Simulation summary

crystal & symmetry & system & method & remark & result \\
\hline
hafnon (HfSiO₄) & - & O-site vacancy (V_O), charge -1, spin 1/2, about Cs symmetry, nucleus: O with 1 Si at 1.69 Å and 2 Hf at 2.09 to 2.23 Å, 3.94 Å from the atom with the most spin, mean of 2 alike & HSE06 & this charge is never the stable one; the sign means little, as η is near 1 & electric quadrupole interaction constant eQV_zz/h of O-17 2.85 MHz; ηQ 0.99 \\
polar orthorhombic (Pca2_1) Hf₀.₅Zr₀.₅O₂, Y on 6.25% of cation sites, compensating O vacancies on 1.56% of O sites, uncompensated O vacancies on 3.12% of O sites & - & σ = 0, Hf₁₅Zr₁₅Y₂O₆₁ SQS (one configuration), homogeneous P reversal through P4_2/nmc & r²SCAN & the same calculation in r2SCAN+rVV10 missed its lab check; real films switch at far lower fields & intrinsic Ec from the steepest slope of the path (forward) 8.7 MV/cm; homogeneous-switching coercive field from the path's steepest slope, backward 7.2 MV/cm \\
α-cristobalite SiO₂(101) with a surface fluorine density of 4.9 nm⁻² & - & etch step (*O)SiF3 + HF(g) + H2O(g) → *OH + H2O(g) + SiF4(g) (HF breaking the last Si-O back bond, with H2O as the proton's relay; once the site has reacted with 2 HF), 1.63 nm² supercell & HSE06-D3(BJ)//r2SCAN+rVV10 & r2SCAN+rVV10 missed its lab check on barriers; a higher saddle may lie on the way; the saddle covers only a later part of the step & energy barrier from the adsorbed reactants to the transition state 0.80 eV; relative TS energy (separated reactants = 0) -0.22 eV; overall barrier height (greatest energy of any state above any preceding one, desorption steps included) 0.92 eV \\
the second intermediate in the aqueous cleavage of the Si-Si bond of SiH(OH)-SiH2 in the ring SiH(OH)(SiH2)3 (a cluster model of amorphous silicon) by OH⁻ & - & 3 further explicit waters, etchant at 1 mol/L, associative path; at this point: with the bond broken and a new group on the center & B3LYP-D4/C-PCM & - & internuclear distance of the scissile Si–Si bond to the leaving group 4.608 Å \\
single Ru adatom on Ta(110) with Au in a quarter of its top layer & - & - & r2SCAN+rVV10 & the added element's arrangement is assumed & adatom–surface-atom exchange energy -1.300 eV \\
e + Mg(NH₂) → Mg+ + NH₂- + e (ion-pair production, gas phase) & - & - & r2SCAN-D4//ωB97X-D3(BJ) & not checked against measurements & thermochemical threshold at 0 K 8.89 eV \\
Cu (111), bare & - & bis(cyclopentadienyl)ruthenium adsorbed on a full inhibitor layer of pyridine (bound by pyridine → C5H4N* + ½ H2; 4.7 per nm²), 1.48 nm² surface unit cell & optB88-vdW//r2SCAN+rVV10 & not checked against measurements & molecular adsorption energy (negative if bound) -0.71 eV \\
a-In₂O₃ & - & O atom (bonded to 4 In at 2.13 to 2.29 Å), quenched structure 1, no defects & r2SCAN with semicore states & such values missed their lab check; a learned potential made the glass & electric quadrupole coupling constant C_Q of the O-17 nucleus 2.55 MHz \\
wurtzite GaN with substitutional Zn on 18.8% of cations, charge-compensated by N vacancies on 6.25% of the N sublattice & - & σ = 0, single SQS configuration, Ga₃₉Zn₉N₄₅ & PBEsol & not checked against measurements; the gap is narrow, which makes responses unsure & low-frequency dielectric constant for E ⊥ c, clamped cell 10.48; static k value along c at fixed strain 11.72 \\
ZrPtGe & Pnma & r2SCAN structure, axes b < a < c & r2SCAN + Boltzmann transport with a constant relaxation time & this method missed its lab check on Hall coefficients for a constant mean free path; its Fermi surface is small, so slight doping could change this greatly & low-field ordinary Hall constant at 295 K for a field applied along the a direction (positive if hole-like) -215 ×10⁻¹⁰ m³/C; 295 K ordinary Hall coeff. (low field, B along b, − for electrons, + for holes) 40.5 ×10⁻¹⁰ m³/C; low-field ordinary RH (295 K, H ∥ c) 120 ×10⁻¹⁰ m³/C; direction-averaged ordinary low-field Hall coefficient RH at 295 K (negative for electrons) -18.3 ×10⁻¹⁰ m³/C \\
Si dangling bond (backed by three N) with added H near the interface of SiO2 on Si3N4 & - & distance from interface 1 into the amorphous Si₃N₄: 2.0 Å & HISS & one site in one model; a lower structure may be missing; not checked against measurements & reaction energy for defect passivation using H₂ molecules as source or sink of atoms, Fermi level at the middle of the amorphous Si₃N₄ band gap (exothermic negative) -1.92 eV \\
Ti adatom on free-standing O-doped 1H-WSe₂ monolayer (one upper-face Se replaced by O) & - & - & r2SCAN+rVV10 & this method missed its lab check; a lower state that displaces an atom of the sheet isn't counted & binding energy at the most stable site, relative to the free atom (positive = bound) 2.74 eV; energy at the most stable site relative to bulk Ti 2.13 eV; energy at the most stable site relative to an adatom on the pristine sheet -1.20 eV \\
amorphous InGaZnO_x (In/Ga/Zn molar ratio 5/1/6) & - & In atom (bonded to 6 O; to 5 O without the defect; 2.94 Å from the defect) at an O vacancy holding one H (charge +1; as H on metal; the missing O was bonded to 3 In; nearest metals In at 2.1 Å, In at 2.3 Å, In at 2.6 Å, In at 2.9 Å and In at 3.3 Å) & r²SCAN & such values missed their lab check, which had only other elements; a learned potential made the glass & ¹¹⁵In quadrupolar coupling constant C_Q -197 MHz; asymmetry parameter η of the electric field gradient tensor 0.35 \\
TaMoN & P4/nmm & r2SCAN structure & HSE06 + Boltzmann transport with a constant mean free path & not checked against measurements; the lattice has imaginary phonons at 295 K in one or more functionals & [ρ(B) − ρ(0)]/ρ(0) (orbital, B ⊥ J, mean of three axes, Bλ = 100 T nm) 1.3 %; [ρ(B) − ρ(0)]/ρ(0) (orbital, B ⊥ J, mean of three axes, Bλ = 1000 T nm) 34 %; orbital contribution to the longitudinal magnetoresistance at Bλ = 100 T nm, averaged over x, y and z 0.59 %; orbital contribution to the longitudinal magnetoresistance at Bλ = 1000 T nm, averaged over x, y and z 5.9 % \\
wurtzite AlN with Be on 4.17% of the cation sites and O on 4.17% of the anion sites & - & stress-free, one quasi-random Al46Be2N46O2 cell & PBEsol & - & low-frequency dielectric constant for E ⊥ c, clamped cell 8.34; static k value along c at fixed strain 9.77 \\
Si(nPr)Cl3 adsorbed on Co(0001), with a full layer of H in fcc hollows & - & molecular adsorbate, areal density 1.19 nm⁻² & r2SCAN+rVV10 & - & net QTAIM charge of the adsorbate -0.02 e; Φ(with adsorbate) − Φ(without adsorbate) 0.12 eV; absolute Hirshfeld spin moment of the adsorbate 0.00 μB \\